Computed values

[rev-vdW-DF2//r2SCAN+rVV10] a-Si₃N₄ slab carrying 4.3 F and 4.3 NH per nm² of surface, etch step (*N)2SiF2 + CH3F(g) → (*N)SiF3 + *N(CH3) (CH3F breaking the Si-N back bond; once the site has reacted with 1 HF), at the Si that starts bonded to F at 1.58, F at 1.58, N at 1.72 and N at 1.74 Å, whose 1.72 Å bond breaks, 1.16 nm² cell (remark: not checked against measurements; one patch of a glass that a learned potential made; one site of one small amorphous model; the surface is metastable, as it has a lower form): adsorption energy before reaction (negative if bound) = -0.36 eV, reaction energy (from the separated reactants to the product, at the best site found) = -1.19 eV
[HSE06-D3(BJ)//r2SCAN+rVV10] amorphous SiO₂ surface with OSiMe3 and OH coverages of 2.1 and 2.1 nm⁻², respectively, etch step (*O)3Si(OSi(CH3)3) + HF(g) → (*O)3SiF + Si(CH3)3(OH)(g) (HF replacing OSi(CH3)3), at the Si that starts bonded to O at 1.59, O at 1.61, O at 1.65 and O at 1.65 Å, whose 1.59 Å bond breaks, 1.45 nm² cell (remark: not checked against measurements; one patch of a glass that a learned potential made; one site of one small amorphous model): adsorption energy before reaction (negative if bound) = -0.40 eV, reaction energy (from the separated reactants to the separated products) = 0.26 eV, reaction energy (from the separated reactants to the adsorbed products, before desorption) = -0.36 eV, desorption energy of the gaseous product = 0.62 eV
[ωB97M-V//r2SCAN+rVV10] Si(110)-H surface, reaction SnH4(g) + H* → SnH3* + H2(g) (exchange with a surface group; the molecule's Sn atom gives one of its own H atoms to the leaving group, and takes the surface's) at a surface Si atom, 1.25 nm² cell (remark: not checked against measurements): adsorption energy before reaction (negative if bound) = -0.23 eV, reaction energy (from the separated reactants to the separated products) = -0.39 eV, reaction energy (from the separated reactants to the adsorbed products, before desorption) = -0.44 eV, desorption energy of the gaseous product = 0.05 eV
[RPBE//r2SCAN+rVV10] clean Si(001)-2×1, with one Ge atom just under the site, reaction PH3(g) → PH2* + H* (dissociative adsorption) at the two atoms of one dimer (bare Si and bare Si), 2.36 nm² cell (remark: not checked against measurements): adsorption energy before reaction (negative if bound) = -0.72 eV, reaction energy (from the separated reactants to the product) = -1.75 eV
[RPBE//r2SCAN+rVV10] H-covered GaN(000-1), reaction GaCH3(g) + H* → GaH(CH3)* (insertion in a surface bond) at a surface N atom, H on three top atoms in four, 1.05 nm² cell (remark: not checked against measurements): adsorption energy before reaction (negative if bound) = -0.47 eV, reaction energy (from the separated reactants to the product) = -0.57 eV
[ωB97M-V//r2SCAN+rVV10] monoclinic ZrO₂(1̄11) with a bridging hydroxyl coverage of 4.5 OH/nm², reaction OH* + CF3COOH → O2CCF3* + H2O (surface group's replacement), 1.33 nm² cell (remark: not checked against measurements; a more strongly bound state lies off this path): adsorption energy before reaction (negative if bound) = -1.23 eV
[rev-vdW-DF2//r2SCAN+rVV10] clean Ge(111)-2×2 with adatoms, reaction SiH2Cl2(g) → SiH2Cl* + Cl* (dissociative adsorption; SiH2Cl goes to the Ge rest atom and Cl to the Ge adatom) at an adatom and the nearest rest atom (bare Ge and bare Ge), 1.66 nm² cell (remark: not checked against measurements): adsorption energy before reaction (negative if bound) = -0.37 eV, reaction energy (from the separated reactants to the product) = -0.77 eV
[HSE06-D3(BJ)//r2SCAN+rVV10] H-terminated In₀.₅Ga₀.₅P(001)-(2×2), reaction CH3(g) + H* → CH4(g) (abstraction by a radical) at a surface P atom, one H on each dimer, 1.28 nm² cell (remark: not checked against measurements; one random arrangement of the alloy): adsorption energy before reaction (negative if bound) = -0.15 eV, reaction energy (from the separated reactants to the separated products) = -1.37 eV, reaction energy (from the separated reactants to the adsorbed products, before desorption) = -1.57 eV, desorption energy of the gaseous product = 0.20 eV
[ωB97M-V//r2SCAN+rVV10] hydroxylated α-Al2O3(0001), with 15.3 bridging OH per nm², reaction O-H* + B2H6 → O-B2H5* + H2 (first ligand exchange), 1.37 nm² cell (remark: not checked against measurements): adsorption energy before reaction (negative if bound) = -0.42 eV, reaction energy (from the separated reactants to the separated products, at the best site found) = -0.90 eV
[ωB97M-V//r2SCAN+rVV10] fluorinated wurtzite ZnO (101̄0) surface with an F coverage of 11.9 nm⁻², ligand transfer F* + Sn(acac)2 → acac* + SnF(acac), which hands acac to a top Zn atom (originally bonded to 4 F and 1 O), 1.34 nm² cell (remark: not checked against measurements; the surface is metastable, as it has a lower form): adsorption energy before reaction (negative if bound) = -1.62 eV, reaction energy (from the separated reactants to the adsorbed products, before desorption) = -2.41 eV, reaction energy (from the separated reactants to the separated products, in the surface's lowest form found) = -1.00 eV
[HSE06-D3(BJ)//r2SCAN+rVV10] clean Ge₀.₈₇₅Sn₀.₁₂₅(001)-(2×1) strained to Ge (−1.9%), reaction GeH4(g) → GeH3* + H* (dissociative adsorption) at the two atoms of one dimer (bare Ge and bare Ge), 2.56 nm² cell (remark: not checked against measurements; one random arrangement of the alloy): adsorption energy before reaction (negative if bound) = -0.49 eV, reaction energy (from the separated reactants to the product) = -1.70 eV
[rev-vdW-DF2//r2SCAN+rVV10] H-terminated GaP(001)-(2×2), reaction CH3(g) + H* → CH4(g) (abstraction by a radical) at a surface P atom, one H on each dimer, 1.18 nm² cell (remark: not checked against measurements): adsorption energy before reaction (negative if bound) = -0.14 eV, reaction energy (from the separated reactants to the separated products) = -1.44 eV, reaction energy (from the separated reactants to the adsorbed products, before desorption) = -1.59 eV, desorption energy of the gaseous product = 0.15 eV
[rev-vdW-DF2//r2SCAN+rVV10] defective α-AlF₃(011̄2) surface with one AlF₃ added as an ad-unit, ligand transfer F* + Sn(acac)2 → acac* + SnF(acac), which hands acac to the added Al atom (originally bonded to 5 F), 1.92 nm² cell (remark: not checked against measurements): adsorption energy before reaction (negative if bound) = -0.51 eV, reaction energy (from the separated reactants to the adsorbed products, before desorption) = -1.93 eV, reaction energy (from the separated reactants to the separated products, in the surface's lowest form found) = -0.89 eV
[rev-vdW-DF2//r2SCAN+rVV10] adsorbate-free amorphous HfO₂, etch step CH3Cl(g) → CH3 (on 1 O) + Cl (on 1 Hf) (CH3Cl breaking its C-Cl bond), 1.19 nm² cell (remark: not checked against measurements; one patch of a glass that a learned potential made): adsorption energy before reaction (negative if bound) = -0.93 eV, reaction energy (from the separated reactants to the product) = -1.51 eV
[HSE06-D3(BJ)//r2SCAN+rVV10] clean Si(001)-2×1, reaction PH3(g) → PH2* + H* (dissociative adsorption; PH2 goes to the Si atom and H to the Sb atom) at the two atoms of one dimer (bare Si and bare Sb), 2.36 nm² cell (remark: not checked against measurements; its electronic state is in doubt; the adsorbed state is at another site): adsorption energy before reaction (negative if bound) = -1.38 eV
[HSE06-D3(BJ)//r2SCAN+rVV10] otherwise H-covered diamond(001)-2×1, reaction C2H4(g) → C2H4* (addition to dangling bonds; one C atom bonds to the bare site) at a bare C atom, a neighbouring C bears H, 1.01 nm² cell (remark: not checked against measurements): adsorption energy before reaction (negative if bound) = -0.19 eV, reaction energy (from the separated reactants to the product) = -1.19 eV
[rev-vdW-DF2//r2SCAN+rVV10] clean Si₀.₇₅Ge₀.₂₅(001)-(2×1) strained to Si (−1.0%), reaction SiH3CH3(g) → SiH2CH3* + H* (dissociative adsorption) at the two atoms of one dimer (bare Si and bare Si), 2.36 nm² cell (remark: not checked against measurements; one random arrangement of the alloy): adsorption energy before reaction (negative if bound) = -0.58 eV, reaction energy (from the separated reactants to the product) = -2.05 eV
[ωB97M-V//r2SCAN+rVV10] 4H-SiC(0001) covered with H, reaction SiCl2(g) + H* → SiHCl2* (insertion in a surface bond) at a surface Si atom, 0.98 nm² cell (remark: not checked against measurements): adsorption energy before reaction (negative if bound) = -0.31 eV, reaction energy (from the separated reactants to the product) = -1.14 eV
[HSE06-D3(BJ)//r2SCAN+rVV10] ZnF2(110), ligand transfer F* + Si(CH3)4 → CH3* + SiF(CH3)3, which hands CH3 to a top Zn atom (originally bonded to 5 F), 1.65 nm² cell (remark: not checked against measurements): adsorption energy before reaction (negative if bound) = -0.90 eV, reaction energy (from the separated reactants to the separated products) = 0.62 eV, reaction energy (from the separated reactants to the adsorbed products, before desorption) = -0.44 eV, desorption energy of the gaseous product = 1.06 eV
[RPBE//r2SCAN+rVV10] clean Si(001)-(2×1) surface, reaction PH3(g) → PH2* + H* (dissociative adsorption; PH2 goes to the Si atom and H to the Sn atom) at the two atoms of one dimer (bare Si and bare Sn), 2.36 nm² cell (remark: not checked against measurements): adsorption energy before reaction (negative if bound) = -0.80 eV, reaction energy (from the separated reactants to the product) = -0.88 eV, reaction energy (from the separated reactants to the product, at the best site found) = -1.09 eV
[r2SCAN+rVV10] NiSi (bare (010) surface, Pnma, b = shortest axis), etch step CF4(g) → CF3 (on 1 Ni) + F (on 1 Si) (CF4 breaking its C-F bond), 1.13 nm² cell (remark: not checked against measurements; the surface is metastable, as it has a lower form): adsorption energy before reaction (negative if bound) = -0.19 eV, reaction energy (from the separated reactants to the product) = -1.77 eV
[rev-vdW-DF2//r2SCAN+rVV10] Mo(110)-(2×1)-O surface (0.5 ML, threefold hollow sites), reaction SiMe3(NMe2) → SiMe3* + NMe2* (dissociative adsorption), 1.12 nm² cell (remark: not checked against measurements): adsorption energy before reaction (negative if bound) = -0.69 eV, reaction energy (from the separated reactants to the product) = -1.45 eV, reaction energy (from the separated reactants to the product, at the best site found) = -1.83 eV